Formula	Symmetry	Case	Functional	Remark	Result	experimental value
Ba1 P10 Si7	P1, no. 1	-	DFT (PBEsol)	-	enthalpy of formation -0.31 eV/atom	-
Pt3 Se4 Te2	Cm, no. 8	-	r2SCAN+D3(BJ)	-	electronic density of states near the Fermi level (within about 0.2 eV) 0.278 states/eV per atom	-
S7 Se1 Ta1 W3	Cm, no. 8	Br substituting for S (site 2 of 7), 1 in 14	HISS	-	electronic density of states near the Fermi level (within about 0.4 eV) 0.149 states/eV per atom	-
CdZn4S2Te3	R3m	-	PET-OMAD-S (machine-learned potential)	without LO-TO splitting	highest-frequency Γ mode without LO–TO splitting 317 cm⁻¹	-
scandium tantalate	P2/m, no. 10	-	r2SCAN+D3(BJ)	-	median optical transition energy E_med 8.458 eV	-
Mg2Zn3SSe4	P1	-	AK13	-	direction-averaged hole mass mh (harmonic mean) 0.596 m0	-
Ba1 Ga1 Zn3	I4mm, no. 107	neutral Ba vacancy, 25-atom cell, from the pure elements	DFT (r2SCAN)	-	E_f 3.07 eV	-
Ba2 Fe1 Hf1 O6	Fm-3m, no. 225	-	DFT (r2SCAN)	-	electronic density of states near the Fermi level (within about 0.4 eV) 0.165 states/eV per atom; degree of spin polarisation around EF 90.41 %; maximum atom-resolved spin moment 3.424 Bohr magnetons	-
germanium diselenide	I-42d, no. 122	Te substituting for Ge, 1 in 16	hybrid DFT (HSE06)	-	a-axis lattice constant 6.119 angstrom; unit-cell parameter c 9.328 angstrom; mean distance between the dopant and its 4 nearest neighbours 2.649 angstrom; volume change per atom 1.464 %	-
Cu2 Hg1 Se1 Si1 Te3	Cm, no. 8	In substituting for Hg, 1 in 4	hybrid DFT (HSE06)	doubtful: it includes the strain energy of another functional's geometry	energy of substitution 0.34 eV	-
(100) Ag1 F1 Pb1 Se1 surface	P4/nmm, no. 129	4.1 Å film	hybrid DFT (HSE06)	-	calculated lowest direct bandgap 2.419 eV	-
Ge3 La2 Pt2 Si1	Amm2, no. 38	-	PET-MAD-S 1.6 (machine-learned potential)	-	cell volume per atom 20.8 Å³ per atom	-
Cu4 Zn1 Zr1	F-43m, no. 216	neutral Zr vacancy, 24-atom cell	DFT (LDA)	-	electronic density of states near the Fermi level (within about 0.4 eV) 0.483 states/eV per atom	-
Tl3 Yb1	Pm-3m, no. 221	-	DFT (r2SCAN)	doubtful: two programs disagree under PBEsol	enthalpy of formation -0.34 eV/atom	formation enthalpy = -26.21 kcal/mol (AuCu3 type, 298 K, DTA)
(100) Pb2 Se1 Sn2 Te3 surface	C2/m, no. 12	14.5 Å film	DFT (PBEsol)	-	calculated lowest direct bandgap 0.631 eV	-
Mg2PdBi	P4/mmm	-	DFT (LDA)	doubtful: it includes the strain energy of another functional's geometry	enthalpy of formation -0.41 eV/atom	-
Fe1 Mn1 Ni6	P4/mmm, no. 123	-	DFT (r2SCAN)	-	electronic density of states near the Fermi level (within about 0.4 eV) 0.532 states/eV per atom; degree of spin polarisation around EF -40.62 %; isotropic shear modulus μ (Hill approximation) 107.2 GPa; E_VRH 273.1 GPa; single-crystal elastic constant C11 288.4 GPa; single-crystal elastic constant C12 159.3 GPa	-
Ir3Co4	R-3m	(11-20) surface, 5.2 Å film	DFT (PBEsol)	-	work function 4.90 eV	-
Mg3Zr3Sc	Cmcm	-	SOGGA11	-	cell volume per atom 24.3 Å³ per atom	-
Pd1 Ta1 Zn2	P4/mmm, no. 123	neutral Pd on the Ta site, 32-atom cell, from the pure elements	DFT (r2SCAN)	-	E_f -0.28 eV	-
Ag1 I4 Li2 Na1	I-42m, no. 121	-	PET-MAD-S 1.6+D3(BJ) (machine-learned potential)	-	single-crystal elastic constant C44 2.12 GPa; Poisson's ratio νH in the Hill approximation 0.450; longitudinal sound speed in the polycrystalline material 2.272 km s⁻¹; polycrystalline transverse sound velocity 0.686 km s⁻¹; elastic Debye temperature θD 71.35 K	-
La4AsPSe2	C2	-	hybrid DFT (HSE06)	doubtful: it includes the strain energy of another functional's geometry	enthalpy of formation -2.07 eV/atom	-
(100) Au1 Ba1 Ni1 Sn2 surface	P4/nmm, no. 129	7.0 Å film	DFT (PBEsol)	-	E_surf 0.82 J/m²	-
Cr4 Mo1	I4/m, no. 87	-	DFT (LDA)	doubtful: it includes the strain energy of another functional's geometry	enthalpy of formation 0.10 eV/atom	-
americium antimonide	R-3m, no. 166	La substituting for Am, 1 in 14	DFT (PBEsol)	-	degree of spin polarisation around EF 6.48 %; total magnetization of the cell 6.243 Bohr magnetons; maximum atom-resolved spin moment 6.226 Bohr magnetons	-
(010) N2 Ti1 V2 W1 surface	Imm2, no. 44	4.2 Å film	v2-sregTM	-	electronic density of states near the Fermi level (within about 0.2 eV) 0.515 states/eV per atom	-
As1 Rh1 Ti1	F-43m, no. 216	-	TPSS	-	calculated band gap Eg 0.89 eV	-
Ba1 P1 Pd1	P-6m2, no. 187	-	PET-MAD-S 1.6 (machine-learned potential)	-	enthalpy of formation -1.10 eV/atom	-
(110) Co2 Hf3 Si4 surface	C2/m, no. 12	10.7 Å film	DFT (PBEsol)	-	calculated band gap Eg 0.00 eV	-
B2 Fe5 Si1	I4/mcm, no. 140	Co substituting for Fe (3-fold site), 1 in 20	DFT (r2SCAN)	-	electronic density of states near the Fermi level (within about 0.4 eV) 0.544 states/eV per atom; degree of spin polarisation around EF -42.21 %; total magnetization of the cell 43.42 Bohr magnetons; maximum atom-resolved spin moment 2.611 Bohr magnetons	-
(101) Mg5 Pd1 surface	P4/mmm, no. 123	12.4 Å film	SG4	-	electronic density of states near the Fermi level (within about 0.2 eV) 0.392 states/eV per atom	-
powellite (calcium molybdate)	-	-	DFT (PBEsol)	-	electron effective mass m* 2.58 m0	-